| Crystal | Symmetry | System | Method | Remark | Result |
|---|---|---|---|---|---|
| AlBrI2* → AlBrI* + I* on D0₂₃-ZrAl3(110), Al-terminated | - | - | rev-vdW-DF2 | this method puts whole depositions too far uphill | reaction energy for separately adsorbed reactants and products -0.17 eV |
| thermally activated (plasma-free) ALD of Mo5Si3 on Mo5Si3(110) with Si termination, exposures in the order MoBr4, Si2Cl6, H2 | - | doses: 10 Pa for 2 s then 100 Pa for 10 s then 100 Pa for 10 s, with 5 s purges | a mean-field microkinetic model on RPBE//rev-vdW-DF2 (worse than guessing on published processes) | this model missed its lab check; growth from the precursor alone may be false; some by-products' volatility is assumed; no growth of Mo5Si3; that may be false, as this functional puts deposition too far uphill | net number of Mo atoms deposited per unit area per cycle at 100 °C 0.00 atoms/nm²; net number of Si atoms deposited per unit area per cycle at 100 °C 0.00 atoms/nm²; net number of Mo atoms deposited per unit area per cycle at 200 °C 0.00 atoms/nm²; net number of Si atoms deposited per unit area per cycle at 200 °C 0.00 atoms/nm² |
| ScAl | Pm-3m | dissolved Ru, rich limits set by the pure elements or spontaneous vacancies, ignoring other compounds | RPBE on r²SCAN geometries | the same calculation in r2SCAN missed its lab check; may not be converged with the cell's size; this route is in doubt | activation energy for Sc-vacancy-mediated diffusion at equilibrium under Sc-rich conditions, referenced to the most stable site 4.02 eV; activation energy for Sc-vacancy-mediated diffusion at equilibrium under Al-rich conditions, referenced to the most stable site 1.43 eV |
| amorphous In-Zn mixed oxide with a molar In-to-Zn ratio of 5:1 | - | O atom (neighbours In at 2.01 Å (which has 5 O), In at 2.02 Å (5 O), In at 2.11 Å (6 O)), defect-free, quenched sample 7, rearranged to a lower form, 1 eV broadening, energy scale calibrated to ZnO's measured peak | r²SCAN with half a core hole | such values missed their lab check; a learned potential made the glass | O K-edge XANES onset energy at σ = 0.25 Mb 531.63 eV; center of gravity of the O K-edge absorption from 528 to 548 eV 538.49 eV; X-ray absorption peak energy E_p (O K edge, 1st of 3 peaks) 534.7 eV; energy position of oxygen K-edge XANES peak 2 of 3 539.6 eV; energy position of peak 3 of 3 in the O K-edge absorption spectrum 546.2 eV |
| Ti2AlN | P6_3/mmc, no. 194 | oxygen interstitial (O_i), most stable site, O next to 3 Al and 2 Ti, O taken from H2O with release of H2 | RPBE on rescaled r²SCAN geometries | not checked against measurements | dissolution energy neglecting zero-point vibrations -0.66 eV; solution energy with zero-point vibrational energy (ZPVE) evaluated at the r2SCAN level -0.87 eV |
| amorphous Si2N2O with 1.7 NH2, 3.4 OH and 3.4 NH per nm² | - | surface N atom (bonded to 3 H and Si; donating an H bond to Cl, donating an H bond to N; 0.5 Å below the adsorbate-free surface's top heavy atom) beside intact adsorbed BCl3, coverage 0.85 per nm² | r²SCAN+rVV10 | one small patch, and a learned potential made the glass; the surface is metastable, as it has a lower form; a bond of the surface opens | N-H bond length (min) 1.02 angstrom; maximum bond distance r_max(N–H) 1.05 angstrom; N-Si bond distance 1.84 angstrom; H-to-acceptor separation in the H bond donated to chlorine 2.11 angstrom; H-to-acceptor separation in the H bond donated to nitrogen 2.26 angstrom |
| thermal ALD of MoSi2 on Si-terminated hexagonal MoSi2(10-11) from MoOCl4, then SiH3CH3 | - | doses: 10 Pa for 2 s then 100 Pa for 10 s, with 5 s purges | a mean-field microkinetic model on r²SCAN+rVV10//rev-vdW-DF2 (worse than guessing on published processes) | this model missed its lab check; some by-products' volatility is assumed; saturation is unsure, as dense layers rebuild the surface; no growth of MoSi2, with solid C favoured; that may be false, as this functional puts deposition too far uphill; not yet steady | net number of Mo atoms deposited per unit area per cycle at 400 °C 0.00 atoms/nm²; net number of Si atoms deposited per unit area per cycle at 400 °C -0.011 atoms/nm² |
| isolated Co atom adsorbed at the B-type ledge of Os(0001) (triangular microfacet geometry) | - | - | r²SCAN+rVV10 | this method missed its lab check on metal adatoms | adsorption energy at the step foot, relative to the free atom (negative = bound) -4.850 eV |
| nickel monoaluminide | Pm-3m, no. 221 | hafnium diffusion via vacancies, starting from Hf on Ni's site and a vacancy of Ni, whose lowest pair has Hf moved to Al's site | r2SCAN | not checked against measurements; an upper bound; activation energies built on it missed their lab check | E_m (3D) 2.77 eV; E_saddle,max (solute hops) − E_min (solute–vacancy pair) 1.18 eV |
| β-Ga2O3 | C2/m | Rh on Ga's site, octahedral Ga site, neutral, 1e20 defects/cm³, averaged over directions | r²SCAN + T-matrix and Boltzmann transport | this method missed its lab check | lattice contribution to the thermal conductivity at 200 K 30.0 W m⁻¹ K⁻¹; lattice contribution to the thermal conductivity at 400 K 13.1 W m⁻¹ K⁻¹; lattice contribution to the thermal conductivity at 600 K 8.44 W m⁻¹ K⁻¹ |
| monoclinic (P21/c) HfO2 with Al on 6.25% of the cation sites, Gd on 6.25% of the cation sites and compensating vacancies on 3.12% of the O sites | - | stress-free, one quasi-random Hf28Al2Gd2O62 cell | LDA | - | average low-frequency dielectric constant at constant strain 17.5; smallest principal static relative permittivity, strain-clamped 15.6; intermediate principal static dielectric constant at constant strain 17.5; maximum principal static dielectric constant, strain-clamped 19.3 |
| bare InAs(110) | - | F atom (in F5W; bonded to W; F-W 1.89 Å) of the adsorbed product of the step WF6 → WF5* + F*, coverage 0.64 per nm² | r²SCAN ΔSCF on r²SCAN+rVV10 geometries | not checked against measurements; the product may have lower forms | F 1s binding-energy shift excluding final-state relaxation, relative to F bound to W in gaseous WF6 -1.69 eV |
| aqueous-phase scission of the zirconium–oxygen bond in Zr(OH)3-OZr(OH)3 (a molecular model for ZrO2) by the HF2⁻ ion | - | no further explicit waters, etchant at 1 mol/L, a path on which the metal first binds the new group | ωB97M-V/C-PCM//B3LYP-D4 | this method missed its lab check; includes the metal's uptake of water; the metal may hold too few waters; with so few waters the separated reactants lie too high, so the etchant seems too reactive; forms with a further bridge, which can be much lower, were left out | third-intermediate free energy relative to infinitely separated reactants (non-water ligand added to the metal, bond still intact, T = 25 °C) -136.2 kJ/mol; G_rel of the 4th TS (Zr–O bond-breaking step, 25 °C, separated reactants as reference) -70.1 kJ/mol; Gibbs free energy change from the separated reactants to the product complex at 25 °C -78.1 kJ/mol |
| amorphous Hf2Si2O5N2 | - | reaction Si-O + NH3 → Si-NH2 + H-O of one molecule with one Si-O bond, at one 1.59 Å bond picked as typical, with the attacked Si bonded to 4 O, and the leaving O to 1 Si and 1 Hf at an angle of 129° to the bond, in the product | r²SCAN+rVV10 | a learned potential made the glass; other bonds change too | Bader charge on Si at the site of attack 3.21 e; QTAIM charge of the leaving O atom -1.43 e; Bader charge on the N atom of the molecule -1.66 e; net atomic charge of the transferred H from Bader analysis 0.66 e |
| InAlP2 (P-4m2) with Si on 6.25% of the In sites (6.8×10²⁰ cm⁻³) | - | ordered alloy, periodic array of neutral dopants, at the undoped r2SCAN lattice, no spin-orbit coupling | LAK on r²SCAN geometries | not checked against measurements | number of conduction electrons per impurity atom 1 |
| wurtzite aluminum nitride | P6_3mc, no. 186 | calcium incorporated on the aluminum sublattice adjacent to a nitrogen-site vacancy (Ca_Al–V_N), charge -2, atom: N with 3 Al at 1.82 to 1.84 Å and 1 Ca at 2.23 Å, 2.2 Å from the defect | HSE06 ΔSCF on r²SCAN geometries | such values missed their lab check | ΔBE(N 1s) vs. defect-free bulk -1.94 eV |
| polar orthorhombic (Pca21) ZrO2 with Al on 12.5% of the cation sites and compensating vacancies on 3.12% of the O sites, with the dopants filling adjacent cation planes in turn, normal to the polar phase's c axis | - | stress-free, Zr28Al4O62 cell | LDA | not checked against measurements | average high-frequency dielectric constant ε_∞ 5.21 |
| single Mo adatom on the Al(111) surface alloy with 25 at.% Cu in the outermost layer | - | - | r²SCAN+rVV10 | the adatom is metastable, as it's lower once it enters or rearranges the surface; the adatom is partly embedded, or the surface buckles under it; functionals disagree on its spin; the added element's arrangement is assumed | energy change for site exchange with a surface atom -1.748 eV |
| clean Si(001)-(2×1) surface | - | band of the wag of SiH2 bonded to C and Ge (mixed with the rock of CH3 bonded to Si; Si-C stretch of CH3 bonded to Si; one mode per cell) at the reacting site after the step SiH3CH3(g) → SiH2CH3* + H* (at the two atoms of one dimer (bare Si and bare Ge)), 2.4 nm² cell | PBEsol | not checked against measurements; the product may have lower forms | IR intensity per cell with the field normal to the surface 10 km/mol |
| zinc-blende silicon carbide | - | zinc incorporated on the silicon sublattice (Zn_Si), 3C polytype, charge -1, spin 1/2, about C3v symmetry, nucleus: Si with 4 C at 1.86 to 1.90 Å, 1.86 Å from the atom with the most spin, mean of 3 alike | PBEsol on HSE06 geometries | - | integrated spin magnetization in the atom's Voronoi volume 0.008 electrons |
| transition state of the gas-phase protolysis Cu(P(CH3)3)Cp + HCl → Cu(P(CH3)3)Cl + CpH | - | singlet path | ωB97X-D3(BJ) | - | abs(ν_imag) 32 cm-1; Hirshfeld group charge Q of the atoms originating from the first reactant 0.06 e |
| single layer SnSiTe2 of SnS type (upper: Si and Te, lower: Sn and Te) | - | lowest form kept from a search in a 2×2 cell, on the polar form's lattice, space group P1 | r²SCAN+rVV10 | not checked against measurements; only roughly relaxed, and may have returned to the polar or another known form | relative energy E_rel with the polar configuration as reference 15.00 meV per 4-atom cell; magnitude of the vacuum-level difference across it 0.53 V; separation of the two outermost atomic planes 2.90 angstrom |
| pristine (10-10) surface of wurtzite ZnO | - | ordered monolayer of the phosphonic acid C12H24F3O3P (R-PO(OH)2 → RPO3H* + H*, R = 12,12,12-trifluorododecyl, H* on a surface anion), 3.98 molecules per nm², 2 per cell | optB88-vdW on rev-vdW-DF2 geometries | this kind of calculation missed its lab check; such changes were mostly too negative; protons moved, so the layer isn't quite the equation's product | WF shift vs. uncoated substrate (flat-band vacuum-level step) 0.73 eV |
| (101)-oriented α-cristobalite SiO2 with a single-silanol surface concentration of 4.9 × 10¹⁴ cm⁻² | - | Ge atom (in C8H24GeO2SbSi2; bonded to 2 O and Sb, and to O of the surface) of the adsorbed product of the step O-Ge(OMe)3* + Sb(SiMe3)3 → O-Ge(OMe)2(Sb(SiMe3)2)* + SiMe3(OMe) (earlier: Ge(OMe)4 binds at O-H and loses OMe as MeOH), coverage 0.61 per nm² | r²SCAN ΔSCF on r²SCAN+rVV10 geometries | its lab check passed, but had no case like this; a 3p hole stands in for the 3d one; the product may have lower forms; less sure, as electrons probably drifted into a level that the hole pulls down | Ge 3d5/2 binding energy (referenced to the vacuum level of the adsorbate-free surface, calibrated to one measured line) 36.98 eV |